Calculated properties

compound, space group, method, density [g/cm³], mean distance to the nearest neighbour [Å], lattice constant a [Å], lattice constant c [Å], mean distance from the Pt site to its 12 nearest neighbours [Å]
Cu2Ni3Pt, P-3m1, DFT-r2SCAN, 11.76, 2.519, 5.092, 6.266, 2.558